Calculated properties

When monoclinic MgPb2HgTe4 [Pm, #6] is calculated with vdW-DF2 (remark: doubtful), the electron effective mass m* is 0.18 m_0.
When monoclinic BaSrSc2S6 [Cm, #8] is calculated with PBEsol (remark: doubtful), the electron effective mass m* is 0.86 m_0.
We ran optB88-vdW on orthorhombic RbKNa2SeS [Imm2, #44] and found that its electron effective mass m* is 0.26 m_0.
When monoclinic ScPO4 [P21/c, #14] is calculated with LDA, the electron effective mass m* is 1.32 m_0.
When K4Ca2Cd2Bi3Sb [Fmm2] is calculated with LDA, the electron effective mass m* is 0.07 m_0.
When trigonal YScAlN3 [P3m1, #156] is calculated with LDA (remark: doubtful: the gap is so narrow that the bands may be inverted), the electron effective mass m* is 0.27 m_0.
We ran r²SCAN on RbAgPtF6 [P312] (remark: doubtful) and found that its electron effective mass m* is 5.20 m_0.
We ran SCAN on trigonal B2NP [P3m1, #156] and found that its electron effective mass m* is 0.41 m_0.
When In2Al4AsPSb4 [Cm] is calculated with HSE06, the electron effective mass m* is 0.13 m_0.
We ran PBEsol on rhombohedral NaLaTe2 [R3m, #160] and found that its electron effective mass m* is 0.64 m_0.
We ran LDA (VWN) on Ca4P2IBr [P2/m] (remark: doubtful) and found that its electron effective mass m* is 0.46 m_0.
We ran MS-PBEl on trigonal CrCdInF6 [P312, #149] and found that its electron effective mass m* is 1.69 m_0.
We ran r²SCAN on tetragonal Al7P2As2Sb3 [I-4m2, #119] and found that its electron effective mass m* is 0.26 m_0.
When trigonal WMo2S5Se [P3m1, #156] is calculated with GFN1-xTB (tight binding) (remark: doubtful: it relaxed to a cell whose proportions differ from the given one's by over 8%), the electron effective mass m* is 0.85 m_0.
We ran r2SCAN+SOC on trigonal Pb4Cd2Se5Te [P-3m1, #164] (remark: doubtful: the gap is so narrow that the bands may be inverted) and found that its electron effective mass m* is 0.15 m_0.
We ran MS1 on monoclinic SbSeS [Cm, #8] and found that its electron effective mass m* is 0.28 m_0.
When Ag2Al2SeS3 [C2] is calculated with r²SCAN, the electron effective mass m* is 0.22 m_0.
When monoclinic ordered Ba0.2Ca0.8Te [C2/m, #12] is calculated with r²SCAN (remark: doubtful), the electron effective mass m* is 0.38 m_0.
We ran r²SCAN on Rb2Cs2Zn4AsP3 [Cm] (remark: doubtful) and found that its electron effective mass m* is 0.40 m_0.
We ran r²SCAN on RbBiCl3F [Cm] (remark: doubtful) and found that its electron effective mass m* is 0.94 m_0.
We ran SCAN+rVV10 on Y2ScAlN4 [Pmmm] and found that its electron effective mass m* is 0.27 m_0.
We ran LDA on rhombohedral MgPb3Se3Te [R3m, #160] and found that its electron effective mass m* is 0.45 m_0.
We ran r²SCAN on rhombohedral CsCP [R3m, #160] and found that its electron effective mass m* is 1.44 m_0.
When rhombohedral Ba6MgZnO8 [R32, #155] is calculated with LDA, the electron effective mass m* is 0.56 m_0.